Calculated properties

KAlO2 in I-42d (species: K) was studied in r²SCAN, where its energy to give off solid K equals 2.92 eV per K atom and its mass that the first step gives off as K equals 36.2 %.